Simulation summary

compound & space group & system & functional & remark & result \\
\hline
amorphous In-Ga-Zn oxide (In:Ga:Zn = 3:2:1) & - & O atom (bonded to 3 In; 3.17 Å from the defect) at an O vacancy holding one H (charge -1; as H on metal; the missing O was bonded to 2 In, 1 Ga and 1 Zn; nearest metals Ga at 2.1 Å, In at 2.1 Å, Zn at 2.5 Å, In at 2.5 Å and In at 3.6 Å) & HSE06 on r²SCAN geometries & such values missed their lab check; a learned potential made the glass; metals trap two of the electrons, and in HSE06 such forms are almost never as stable as charge +1; includes a lasting rearrangement of the glass & C_Q(¹⁷O) 4.73 MHz \\
gas-phase dissociative electron attachment e⁻ + PdH(hfac) → PdH⁻ + hfac & - & hfac: hexafluoroacetylacetonato & ωB97M-V//ωB97X-D3(BJ) & not checked against measurements & thermodynamic threshold (T = 0 K) 1.71 eV \\
SiH4 adsorbed on Si-terminated IrSi(011) (axes b < a < c) precovered with 4.4 PF3 per nm² & - & 1.57 nm² cell & rev-vdW-DF2 & - & d_max(Si-H) within the adsorbate 1.50 Å \\
amorphous phase of In-Ga-Zn-O with 1:3:6 cation stoichiometry & - & O atom (bonded to 1 Ga and 3 Zn at 1.91 to 2.10 Å), defect-free, quenched sample 6 & LAK on r²SCAN geometries & such values missed their lab check; a learned potential made the glass; the sign means little, as η is near 1 & C_Q(¹⁷O) -2.40 MHz \\
AlSb & F-43m & interstitial Mn & r²SCAN+rVV10 & the guest may have taken a host atom's site & Mn–Al nearest-neighbour bond length for charge -1 2.50 Å \\
a 4-atom Fe cluster on bare wurtzite ZnO(10-10) & - & lowest form found, unreacted with the surface & HSE06+D3(BJ)//r²SCAN+rVV10 & the same calculation in r2SCAN+rVV10 missed its lab check; rests on an intact structure that is metastable against reacting with the surface; the program warned about an electronic state; the flat form isn't level & energy required to break up into separate 2- and 2-atom clusters on the surface 0.79 eV \\
pristine TiN (100) facet & - & N atom (bonded to 2 C and Hf, and to Ti of the surface; N-C 1.46 to 1.47 Å, N-Hf 2.29 Å, N-surface Ti 2.28 Å; one of 2 alike) of intact adsorbed HfCp(NMe2)3, coverage 0.86 per nm² & PBEsol ΔSCF on r²SCAN+rVV10 geometries & not checked against measurements; the hole is probably overscreened in this small cell & core-level N 1s binding-energy shift (relative to N bonded to 2 C and Hf in gaseous HfCp(NMe2)3, a mean over 3 such atoms, after adding the adsorbate-free surface's work function) -0.98 eV \\
sapphire (Al2O3) & - & tellurium on the oxygen site (Te(O)), net spin 1 μB at charge +3 and 0 μB at charge +2, in a metastable form at charge +2 & HISS & one charge is never the lowest (negative U); such values missed their lab check & lattice relaxation energy in charge state +3, starting from the relaxed structure of charge state +2 1.66 eV; Huang–Rhys factor in charge state +3, starting from the geometry of charge state +2 40; effective phonon energy at charge +3, +3/+2 configuration coordinate 35 meV; lattice relaxation energy in charge state +2, starting from the relaxed structure of charge state +3 1.67 eV; Huang–Rhys factor in charge state +2, starting from the geometry of charge state +3 45; effective phonon energy at charge +2, +3/+2 configuration coordinate 30 meV \\
H2O* + Cl* → HCl* + OH* on Ti5Si3(0001) (Si/Ti termination) & - & - & harmonic transition-state theory on r²SCAN+rVV10//rev-vdW-DF2 & the same calculation in rev-vdW-DF2 missed its lab check on barriers; run without spin, with rev-vdW-DF2's change with spin added; the program warned about an electronic state & log10 of the forward rate coefficient in s⁻¹ per surface site at 200 °C, for unit coverages of the reactants -0.5; log10 of the forward rate coefficient in s⁻¹ per surface site at 300 °C, for unit coverages of the reactants 1.8; log10 of the forward rate coefficient in s⁻¹ per surface site at 400 °C, for unit coverages of the reactants 3.5; log10 of the reverse rate constant in s⁻¹ at 300 °C, per site at unit coverages 9.1 \\
amorphous oxide of In and Ga in the atomic ratio 3:1 & - & O atom (bonded to 2 In and 1 Ga; 3.36 Å from the defect) at interstitial H (charge -1; as a hydroxyl; nearest metals Ga at 2.4 Å, In at 2.4 Å, In at 2.5 Å, In at 2.7 Å and In at 3.5 Å) & r²SCAN & not checked against measurements; a learned potential made the glass; metals trap two of the electrons, and in HSE06 such forms are almost never as stable as charge +1; includes a lasting rearrangement of the glass; without the cell's charged background, about 0.2 eV higher per unit of positive charge; with the core hole its sign may differ & initial-state O 1s core-level binding energy shift relative to the O average in the defect-free film -0.23 eV; change in the atom's initial-state O 1s binding energy on introducing the defect -0.28 eV \\
amorphous oxide of In and Ga in the atomic ratio 1:2 & - & O atom (bonded to 1 In and 2 Ga; 2.96 Å from the defect) at an O vacancy with one H 3.6 Å away (charge -1; as H on metal; the missing O was bonded to 1 In and 2 Ga; the metals nearest to the vacant site are In at 1.5 Å, Ga at 1.7 Å, In at 2.5 Å, Ga at 3.0 Å and Ga at 3.3 Å) & r²SCAN & not checked against measurements; a learned potential made the glass; metals trap two of the electrons, and in HSE06 such forms are almost never as stable as charge +1; without the cell's charged background, about 0.2 eV higher per unit of positive charge; with the core hole its sign may differ & initial-state O 1s core-level binding energy shift relative to the O average in the defect-free film -0.42 eV; change in the atom's initial-state O 1s binding energy on introducing the defect 0.20 eV \\
monoclinic HfO2 & - & complex of niobium on the hafnium site and magnesium on the hafnium site (Nb(Hf)–Mg(Hf)), charge 0, spin 1/2, about C1 symmetry, nucleus: O with 3 Hf at 2.05 to 2.19 Å, 2.63 Å from the atom with the most spin & DD-PBE0 on HSE06 geometries & this charge is never the stable one; the sign means little, as η is near 1 & quadrupolar coupling constant χ of oxygen-17 -1.54 MHz \\
gas-phase dissociation Hf(NMe2)3(O2CH)⁺ → Hf(NMe2)2(O2CH)⁺ + NMe2 & - & - & ωB97M-V//ωB97X-D3(BJ) & not checked against measurements & energy of dissociation at 0 K 2.30 eV \\
amorphous phase of In-Ga-Zn-O with 10:1:1 cation stoichiometry & - & In atom (with a share of the trapped electrons; neighbours O at 2.16, 2.18 and 2.19 Å; nearest metal In at 3.20 Å; 1.82 Å from the defect) at an O vacancy (charge 0; the missing O was bonded to 4 In; nearest metals In at 1.8 Å, In at 2.0 Å, In at 2.4 Å, In at 2.7 Å and In at 3.9 Å) & HSE06 ΔSCF on r²SCAN geometries & not checked against measurements; a learned potential made the glass & In 3d core-level binding energy shift relative to the In average in the defect-free film -0.31 eV \\
a 2-atom Mg cluster on bare GaN(10-10) & - & lowest form found, unreacted with the surface & rev-vdW-DF2 & the same calculation in r2SCAN+rVV10 missed its lab check; the intact adatom is only metastable & energy released per atom when isolated adatoms aggregate into the cluster (positive if exothermic) -0.11 eV; dissociation energy for loss of one atom as an isolated adatom -0.21 eV \\
β-Ga2O3 & - & strontium on the gallium site (Sr(Ga)), on the Ga site with 6 O neighbours at a mean 2.00 Å, net spin 1 μB at charge +2 and 2 μB at charge +1 & DD-r²SCAN & the same atoms are lower as another defect; the spin is unsure; may be a broken-symmetry spin state; such values missed their lab check & vertical emission energy for radiative capture of an electron by the defect in charge state +2 3.23 eV \\
oxygen interstitial close to the SiO2/Si3N4 interface & - & 5.8 Å into the amorphous SiO2 from interface 1, bonded to 1 O + 1 Si at charge 0, bonded to 2 Si at charge -2, Fermi level at the VBM of amorphous Si3N4, against O2 molecules & HISS & one site in one model; its depth differs with its charge; not checked against measurements & E^f (q = -1) 3.43 eV \\
3C-SiC & F-43m & interstitial Si, net spin 0 μB at charge +4 and 1 μB at charge +3 & HSE06 & depends on the cell's size; such energies were too low in their lab check & vertical emission energy for radiative capture of an electron by the defect in charge state +4 0.66 eV; vertical electron photoionization energy of the defect in charge state +3 0.93 eV; vertical luminescence energy for valence-band hole capture, initial defect charge +3 1.30 eV; vertical photoionisation energy for hole release from charge state +4 1.56 eV \\
clean Co(0001) & - & surface Co atom (bonded to 9 Co, and to Si of the adsorbate; 0.1 Å below the adsorbate-free surface's top heavy atom; one of 3 alike) beside reacted SiBr4 (split into BrSi (on Co) and 3 × Br (on Co)), coverage 1.19 per nm² & r²SCAN on r²SCAN+rVV10 geometries & other products may be lower & ground-state Bader charge of Co -0.25 e; Bader charge of Co with the core hole (hole charge included) -0.28 e; Co atomic spin moment (ground state) 1.53 Bohr magnetons; local spin moment of Co in the presence of the core hole 0.32 Bohr magnetons; difference between the highest and lowest initial-state Co 2p3/2 shifts of like atoms 0.05 eV \\
S-doped wurtzite Zn0.67Mg0.33O (8.33% anion substitution) & - & stress-free, one quasi-random Zn32Mg16O44S4 cell, single domain & r²SCAN & the same calculation in r2SCAN+rVV10 missed its lab check & piezoelectric strain coefficient d33 12.9 pm/V; piezoelectric strain coefficient d31 -6.0 pm/V; piezoelectric strain coefficient d15 -10.5 pm/V; clamped-film piezoelectric coefficient d33,f along c 6.84 pm/V \\
H-terminated Si(001)-(2×1) except at the reaction site & - & reaction P(SiH3)3(g) → P(SiH3)2* + SiH3* (dissociative adsorption) at neighbouring atoms of two dimers in one row (bare Si and bare Si), 2.36 nm² cell & transition-state theory on ωB97M-V//r²SCAN+rVV10 & r2SCAN+rVV10 missed its lab check on barriers; a lower path may exist & log10[k(400 °C)/s⁻¹], starting from the adsorbed state 11.1; log10[k(600 °C)/s⁻¹], starting from the adsorbed state 11.5; log10[k(800 °C)/s⁻¹], starting from the adsorbed state 11.7; log10[k(1000 °C)/s⁻¹], starting from the adsorbed state 11.8 \\
shorted metal-ferroelectric-metal structure of Pca2_1 ZrO2(001) with Zr-terminated ZrN(111) as top and bottom electrodes & - & 8 cation planes thick, rock-salt ZrN strained to fit the film, abrupt single-domain model, polarization counted from cubic fluorite & TASK on r²SCAN+rVV10 geometries & the same calculation in r2SCAN+rVV10 missed its lab check; the electrode is strained by up to 6.2%; a band edge is near the Fermi level in r2SCAN+rVV10, so carriers may spill into the film; electrons in the film probably pin an interface's barrier; includes any change in the interface's bonding & Φn(P away from electrode) − Φn(P toward electrode) 0.84 eV \\
gas-phase oxidative addition TaHCp2 + CH4 → TaH2(CH3)Cp2 & - & - & transition-state theory with Eckart tunneling on r²SCAN-D4//ωB97X-D3(BJ) & the same calculation in ωB97M-V missed its lab check on rates; needs a change of spin, so may be far slower; may be far slower at low pressure; strong spin-orbit coupling is left out & singlet-channel log₁₀[k∞(100 °C)/(cm³ molecule⁻¹ s⁻¹)] -18.2; singlet-channel log₁₀[k∞(200 °C)/(cm³ molecule⁻¹ s⁻¹)] -17.3; singlet-channel log₁₀[k∞(300 °C)/(cm³ molecule⁻¹ s⁻¹)] -16.7; singlet-channel log₁₀[k∞(400 °C)/(cm³ molecule⁻¹ s⁻¹)] -16.2 \\
regular Si-O bond adjacent to the Al2O3/4H-SiC(0001) interface & - & 0.0 Å into the amorphous Al2O3 from interface 1, the Si face, (0001), of 4H-SiC against Al2O3, total charge 0, reaction: Si-O + H2 → Si-H + H-O & HISS & one path at one site in one model; not checked against measurements & energy of the initial state with respect to the neutral site plus free H2 0.56 eV; ETS − E(site⁰) − E(H2, gas) 3.04 eV; relative energy of the final state (zero: separated neutral site and H2 gas molecule) 1.70 eV \\